First-principles data

We ran DFT-r2SCAN on ordered TiPtSi0.25Ge0.75 (P-43m) and found that its bulk modulus K is 171 GPa.

We ran PET-OMAD-S (machine-learned potential) on Ru3WO8 (Immm) and found that its bulk modulus K is 257 GPa.

We ran DFT-PBEsol on lithium yttrium palladium germanide (LiYPdGe) (F-43m) and found that its bulk modulus K is 98 GPa.

When Ta4Mo3 (I4/mmm) is calculated with DFT-r2SCAN, the bulk modulus K is 232 GPa.